[CCSD(T)//PBE0-D3(BJ)] gas-phase reaction B(OiPr)3 → BH(OiPr)2 + Me2CO (remark: not checked against measurements): enthalpy of activation at 298 K (one step) = 280.8 kJ mol⁻¹
[r²SCAN+rVV10] titanium-doped ZrO2, monoclinic P21/c polymorph, 9.38% cation-site doping, 0 GPa, Zr29Ti3O64 quasirandom supercell, single configuration (remark: not checked against measurements): ΔE vs. Pca2_1 = -36.1 meV per formula unit
[rev-vdW-DF2] reaction Ir(CH2CHCH2)3(g) + 3/2 H2(g) → Ir(s) + 9/2 C2H4(g) (remark: this method missed its lab check, putting depositions too far uphill): electronic contribution to the reaction energy = -0.16 eV, ΔG at 200 °C with each gas at 1 bar = -1.95 eV, ΔG at 300 °C with each gas at 1 bar = -2.33 eV, ΔG at 400 °C with each gas at 1 bar = -2.70 eV
[scalar-relativistic r²SCAN] Cd + Xe system (two neutral atoms in free space), most stable electronic state found within the spin-unrestricted approach: Nα − Nβ at R = 2.6 Å = 0.00, Nα − Nβ at R = 2.8 Å = 0.00, Nα − Nβ at R = 3 Å = 0.00, Nα − Nβ at R = 3.25 Å = 0.00, Nα − Nβ at R = 3.5 Å = 0.00, Nα − Nβ at R = 3.75 Å = 0.00
[rev-vdW-DF2] clean Si(111)-2×2 with adatoms, band of the wag of SiH2 bonded to two Si (one mode per cell) at the reacting site after the step Si2H6(g) → Si2H5* + H* (at an adatom and the nearest rest atom (bare Si and bare Si)), 1.5 nm² cell (remark: the product may have lower forms): harmonic frequency = 669 1/cm
[B2GP-PLYP-D3(BJ)//ωB97X-D3(BJ)] dissociative electron attachment to gas-phase SnH3(NCO) yielding SnH2(NCO)⁻ + H (remark: not checked against measurements): thermodynamic energy threshold E_thr at 0 K = 0.40 eV
[optB88-vdW//r²SCAN+rVV10] Cu (111), bare, reaction AlMe2(OiPr) → AlMe2* + OiPr* (AlMe2(OiPr) = isopropoxodimethylaluminium), slab cell with a surface area of 0.88 nm² (remark: not checked against measurements): final-state energy with products adsorbed, relative to reactants at infinite separation = -0.55 eV
[harmonic transition-state theory on r²SCAN+rVV10//rev-vdW-DF2] decomposition of CH3NH* to CH3* + NH* on the Si-terminated (10-11) facet of hexagonal-phase MoSi2 (remark: the same calculation in rev-vdW-DF2 missed its lab check on barriers): log10 k_fwd (s⁻¹) at 200 °C = -11.8, log10 k_fwd (s⁻¹) at 300 °C = -7.3, log10 k_fwd (s⁻¹) at 400 °C = -4.1, log10 of the reverse rate constant in s⁻¹ at 300 °C, per site at unit coverages = -11.9
[transition-state theory on rev-vdW-DF2//r²SCAN+rVV10] amorphous Si3N4 with 4.3 NH2 and 4.3 NH per nm², reaction NH2* + imidazole → N2C3H3* + NH3, 1.16 nm² cell, gas at 10 Pa (remark: this method missed its lab check on sticking probabilities; its edge-sharing tetrahedra may be unusually reactive; one patch of a glass that a learned potential made; other bonds change too; the slab has a lower form; with estimated vibrations): log10 of the site-normalised net rate (s⁻¹) at 150 °C, parallel reactions not considered = -10.6, log10 of the site-normalised net rate (s⁻¹) at 250 °C, parallel reactions not considered = -8.7, log10 of the site-normalised net rate (s⁻¹) at 350 °C, parallel reactions not considered = -7.4, log10 of the site-normalised net rate (s⁻¹) at 450 °C, parallel reactions not considered = -6.4
[RPBE] fluorite-type CoSi2 (Fm-3m), Co on Si's site (remark: not checked against measurements): relaxation volume = 0.0 Å^3, change in total magnetic moment due to the defect = 2.0 μ_B, formation energy sensitivity to equibiaxial tensile strain in the (001) plane, ∂E_form/∂ε = 0 meV/%, formation energy change per unit tensile strain under [100] uniaxial stress = 0 meV/%
[CCSD(T)//ωB97X-D3(BJ)] gaseous CoMe(CO)2, name: dicarbonyl(methyl)cobalt (remark: not checked against measurements; a ground state's spin is unsure; spin-contaminated): IE_ad = 7.51 eV
[HSE06-D3(BJ)//r²SCAN+rVV10] amorphous Al2O3 film surface with an areal OH density of 7.2/nm², reaction O-H* + Mo(NtBu)2(NMe2)2 → O-Mo(NtBu)2(NMe2)* + HNMe2 (Mo(NtBu)2(NMe2)2 = bis(tert-butylimido)bis(dimethylamido)molybdenum) at a full inhibitor layer of acetylacetone (enol) (bound by Hacac + OH* → C5H7O2* + H2O; 3.6 per nm²), less one molecule per cell,, slab cell with a surface area of 1.11 nm² (remark: not checked against measurements; one patch of a glass that a learned potential made; the slab has a lower form): final-state energy with products adsorbed, relative to reactants at infinite separation = 0.59 eV, ΔE_rxn (separated reactants → separated products) = 0.54 eV
[DD-r²SCAN] monoclinic HfO2 (P2_1/c), N substituting for O neighboring Al substituting for Hf, lowest-energy configuration for each charge state (remark: the pair may not be bound; its two charges lie on unlike sites or axes; not checked against measurements): ε(+2/−2) − Ev = 2.80 eV, pressure coefficient of ε(+2/-2) − EV = 6 meV/GPa, pressure derivative of the (+2/-2) level depth below the conduction-band minimum = 2 meV/GPa
[r²SCAN ΔSCF] amorphous form of InGaZnO4, Zn atom (neighbours O at 1.92, 1.94, 2.01 and 2.04 Å; nearest metal Ga at 3.24 Å; 2.35 Å from the defect) at an O vacancy (charge +2; the missing O was bonded to 1 In, 1 Ga and 2 Zn; nearest metals Zn at 2.2 Å, Zn at 2.4 Å, In at 2.4 Å, Ga at 3.0 Å and In at 3.6 Å) (remark: not checked against measurements; a learned potential made the glass; includes a lasting rearrangement of the glass; without the cell's charged background, about 0.2 eV higher per unit of positive charge): Zn 2p BE shift vs. mean Zn BE of the defect-free film = -0.35 eV
[r²SCAN-D4//ωB97X-D3(BJ)] the gas-phase dissociative electron attachment e⁻ + SiH2(OH2) → SiH(OH2)⁻ (as loosely held pieces) + H (remark: not checked against measurements): thermodynamic energy threshold E_thr at 0 K = 1.93 eV
[r²SCAN-D4//ωB97X-D3(BJ)] gas-phase electron-impact dissociative ionization e + Co(CO)2(NO)(PH3) → Co(CO)2(NO)⁺ + PH3 + 2e (remark: not checked against measurements): thermodynamic energy threshold E_thr at 0 K = 9.68 eV
[rev-vdW-DF2] Ni-substituted C54-TiSi2(111) (Si-terminated, one Si → Ni, site depth 0.6 Å), c > b > a cell setting, Ni does not stay on the site when relaxed (remark: the clean surface is partly reconstructed): height h of Ni above the top atoms of the bare surface = -1.68 Å, distance of Ni from the ideal lattice position = 1.08 Å, shortest d(Ni–Si) = 2.17 Å, shortest d(Ni–Ti) = 2.53 Å, Bader charge on Ni = -1.15 e, maximum relaxation distance of any host atom = 0.51 Å
[rev-vdW-DF2] CH2C(O)O adsorbed on Mo(110) (remark: this method missed its lab check): formation energy referenced to gas-phase CH4, H2O and H2 = 0.64 eV
[ωB97M-V/SMD//B3LYP-D4 with 12 explicit outer waters] the aqueous equilibrium [FeCl(H2O)5]²⁺ + Cl⁻ ⇌ [FeCl2(H2O)4]⁺ + H2O (remark: this method missed its lab check; the method's mean absolute error on like measurements is 1.8 log units): decadic logarithm of the complexation constant at 25 °C = -2.7, standard Gibbs free energy of reaction at 25 °C = 15.6 kJ mol⁻¹
[HSE06 on r²SCAN geometries] In-Ga-Zn oxide (amorphous, 1:1:2 metal atomic ratio), O atom (bonded to 2 In, 1 Ga and 1 Zn; 3.40 Å from the defect) at interstitial H (charge -1; as a hydroxyl; nearest metals Zn at 2.5 Å, In at 2.6 Å, Zn at 2.6 Å, Zn at 2.9 Å and Zn at 3.0 Å) (remark: such values missed their lab check; a learned potential made the glass; it may ionize in a larger cell; metals trap two of the electrons, and in HSE06 such forms are almost never as stable as charge +1; includes a lasting rearrangement of the glass; the sign means little, as η is near 1): ¹⁷O C_Q = 3.44 MHz
[rev-vdW-DF2] reaction Al(Cp)* → Al* + (Cp)* on Al-terminated RuAl(100) (remark: this method missed its lab check; DFT didn't follow the whole path): activation energy from the adsorbed reactant = 0.29 eV, Ea,app (from the gas-phase reactant) = -0.60 eV
[r²SCAN + spin-orbit coupling] WAl12 (Im-3), r²SCAN geometry: specific Sharvin conductance, (001) plane = 0.315 ×10¹⁵ S/m², specific Sharvin conductance, (110) plane = 0.328 ×10¹⁵ S/m², specific Sharvin conductance, (111) plane = 0.322 ×10¹⁵ S/m²
[RPBE//rev-vdW-DF2] elementary step TaBr5* + AlCl3* → AlBrCl3* + TaBr4* on Al-terminated Al3Ta(110) (remark: this method puts whole depositions too far uphill): ΔrE for separately adsorbed species = -0.76 eV
[r²SCAN+rVV10 on rescaled PBEsol geometries] Ru (P6_3/mmc), atomic C adsorbate on the (0001)-oriented surface, C adsorbed at the close-packed B-type step ({111}-like microfacet) and coordinated to 1 edge, 1 terrace and 2 step-bottom Ru, one adsorbate per 8.1 Å of step, unreconstructed stepped (01-19) surface, alternating A- and B-type steps, average terrace width 10.5 Å (remark: not checked against measurements): relative energy ΔE with respect to the most favorable terrace site = 0.28 eV